Calculated properties

CaAg₂O₄ (space group No. 15) by r2SCAN => magnetic moment per atom 0.0 μB per atom